First-principles data

Task: estimate the r²SCAN+rVV10 on rescaled rev-vdW-DF2 geometries result for substitutional H on the Ti site 4.5 Å below the Si-terminated C49-TiSi2(021) surface (axes a < c < b, H sits at the side of the vacancy, whose formation is included) (remark: the same calculation in rev-vdW-DF2 missed its lab check on pure metals; the real surface would probably be partly covered by its own adatoms).
Answer: E_f(H_Ti) with μ_H = ½ E(H2, g) and μ_Ti from bulk Ti 3.95 eV